{"compound": "Sc2Au", "space_group": "Pnma, No. 62", "system": "(013) surface plane", "method": "r2SCAN meta-GGA", "work function [eV]": 3.63}
{"compound": "HfCu2Zn", "space_group": "Fm-3m, No. 225", "system": "(331) surface plane", "method": "r2SCAN+rVV10", "work function [eV]": 4.53}
{"compound": "La2SbSe", "space_group": "P4/mmm, No. 123", "system": "(110) surface plane", "method": "r2SCAN+rVV10", "work function [eV]": 2.99}
{"compound": "rhombohedral molybdenum diboride", "system": "(01-15) surface plane", "method": "r2SCAN+rVV10", "work function [eV]": 4.52}
{"compound": "ZrIn3", "space_group": "I4/mmm, No. 139", "system": "(101) surface plane", "method": "r2SCAN+rVV10", "work function [eV]": 4.32}
{"compound": "Zr2Ir2Cd", "space_group": "Immm, No. 71", "system": "(011) surface plane", "method": "r2SCAN meta-GGA", "work function [eV]": 3.79}
{"compound": "HfAu2Zn", "space_group": "Fm-3m, No. 225", "system": "(331) surface plane", "method": "r2SCAN+rVV10", "work function [eV]": 4.58}
{"compound": "ZrCu2Zn", "space_group": "Fm-3m, No. 225", "system": "(211) surface plane", "method": "r2SCAN+rVV10", "work function [eV]": 4.12}
{"compound": "ThMg2Si2", "space_group": "P4/mmm, No. 123", "system": "(111) surface plane", "method": "r2SCAN meta-GGA", "work function [eV]": 3.84}
{"compound": "Heusler Cu2ZrAl", "system": "(110) surface plane", "method": "r2SCAN+rVV10", "work function [eV]": 4.45}
{"compound": "hexagonal ReB2", "space_group": "P63/mmc", "system": "(21-30) surface", "method": "r2SCAN+rVV10", "work function [eV]": 4.91}
{"compound": "ThMg2Sn2", "space_group": "P4/mmm, No. 123", "system": "(113) surface plane", "method": "r2SCAN meta-GGA", "work function [eV]": 3.91}